Calculated properties

r2SCAN gives a neutral Ti-on-Ta antisite in TiTaSi (P31m) (27-atom cell) a density of states within about 0.4 eV of the Fermi level of 0.716 states/eV per atom.

LDA gives a neutral Sc vacancy in Sc3In (Pm-3m) (32-atom cell) a density of states within about 0.4 eV of the Fermi level of 1.366 states/eV per atom.

PBEsol predicts that Au substituting for Zn in LaZnC (C2/m) (1 in 8) has a substitution energy of -0.76 eV.

r2SCAN+rVV10 predicts that Co₆V₂MnGe₃ (Immm) (remark: doubtful: it includes the strain energy of another functional's geometry) has a formation energy of -0.32 eV per atom.

HSE06 gives Ti₄HfN₄ (I4/m) a density of states within about 0.4 eV of the Fermi level of 0.350 states/eV per atom.

GAM gives hafnium replacing plutonium (Hf_Pu) in PuH₃ (P6₃/mmc) (1/6 substitution) a density of states within about 0.4 eV of the Fermi level of 0.947 states/eV per atom, a spin polarisation near the Fermi level of 99.89 %, a net spin moment of the cell of 26 μB and a largest spin moment on one atom of 5.249 μB.

HISS predicts that ScMoO2 (R-3m) has a theoretical band gap of 0.00 eV.

r2SCAN predicts that a (1 0 0) slab of Al₄AgNiCo₂ (Cmmm) (15.1 Å thin film) has a work function of 4.01 eV.

r2SCAN+SOC gives a (1 1 0) slab of ZnAu₂Y₃ (P4/mmm) (12.6 Å thin film) a surface energy of 1.10 J/m².

r2SCAN gives a (0 1 0) slab of CoLaN₃ (C2/m) (6.0 Å thin film) a surface energy of 0.88 J/m².

LAK predicts that the neutral arsenic vacancy (V_As) in ZnAs₂ (I4₁22) (As-rich limit, 24-atom supercell) (remark: doubtful: it includes the strain energy of another functional's geometry) has a formation energy of 1.62 eV.

MACE-MPA-0 (machine-learned potential) gives the (110) surface of tetragonal CeC2 (I4/mmm) (10.5 Å film) a surface energy of 0.83 J/m².

vdW-DF-cx gives PtSn₂Se₆ (C2/m) (remark: doubtful: it includes the strain energy of another functional's geometry) a formation energy of -0.36 eV per atom.

WC gives the (100) surface of RbK2PtO4 (I-4m2) (6.3 Å film) a density of states within about 0.2 eV of the Fermi level of 1.606 states/eV per atom.

r2SCAN+D3(BJ)-ATM gives Zn₂SrCs₂S₄ (C2/m) a theoretical band gap of 2.91 eV.

HSE06 gives CuAg₄ (Pmmm) a theoretical band gap of 0.00 eV.

HSE06 predicts that a (1 0 0) slab of Ir₂Ca₃B (C2/c) (9.0 Å thin film) has a work function of 3.10 eV.

r2SCAN gives a (0 1 0) slab of BiCuBaSe₃ (P2₁/m) (10.4 Å thin film) an ionization energy of 4.19 eV.

HSE12s+SOC predicts that a slab model of the (0001) surface of Sn₃In (ca. 11 Å thick, outermost indium exchanged for aluminum) has a work function of 4.16 eV.

MS2 predicts that a (0 1 0) slab of Al₅As₃Sb₂ (Cm) (8.3 Å thin film) has an electron affinity of 4.17 eV.

PBEsol gives Al₂Ga₄Ag₆Se₉S₃ (P1) a volume of 23.2 Å³ per atom.

MACE-MPA-0 (machine-learned potential) predicts that MnFe3Ni2 (C2/m) (remark: without LO-TO splitting) has a highest zone-center phonon of 265 cm⁻¹.

r2SCAN+rVV10 gives the (001) surface of ScVO3 (Pnma) (7.5 Å film) an ionization energy of 4.17 eV.

OFR2 predicts that the (010) surface of NiSn2 (Pnma) (8.0 Å film) has a density of states within about 0.2 eV of the Fermi level of 0.586 states/eV per atom.

MACE-MPA-0 (machine-learned potential) gives MnFe11Ir4 (Pm-3m) a formation energy of 0.01 eV per atom.

HSE06 gives a (100) film of WAgCu (about 11 Å thick, with Ru for the outermost Ag) a work function of 4.64 eV.

PBEsol predicts that a (1 0 0) slab of Pd₂Ta (Immm) (4.3 Å thin film) has a work function of 4.68 eV.

v2-sregTM predicts that cadmium replacing indium (Cd_In) (site 1 of 5) in Ga₂In₅P₆As (Cm) (10% Cd-doped) has a theoretical widest gap near the Fermi level of 0.950 eV and a theoretical gap between filled and empty levels of 0.000 eV.

r2SCAN+SOC gives calcium replacing strontium (Ca_Sr) in Al₂InMgSr (Imm2) (1/9 substitution) a density of states within about 0.4 eV of the Fermi level of 0.265 states/eV per atom.

rMS-RPBEl gives CrMoAs₃P (Cm) (remark: doubtful: it includes the strain energy of another functional's geometry) a formation energy of -0.25 eV per atom.

r2SCAN gives manganese replacing copper (Mn_Cu) (site 1 of 2) in kesterite ZnCu₂GeS₄ (1/8 substitution) (remark: doubtful: the moment doesn't fit the electron count, so bands are partly filled on this k-mesh) a net spin moment of the cell of 4.371 μB and a largest spin moment on one atom of 4.176 μB.

r2SCAN gives a neutral copper antisite on the nickel site (Cu_Ni) (next to 2 Cu and 10 Ni) in CuNi₈ (I4/mmm) (27 atoms per supercell) a density of states within about 0.4 eV of the Fermi level of 1.135 states/eV per atom, a spin polarisation near the Fermi level of -73.72 %, a net spin moment of the cell of 16.46 μB and a largest spin moment on one atom of 0.782 μB.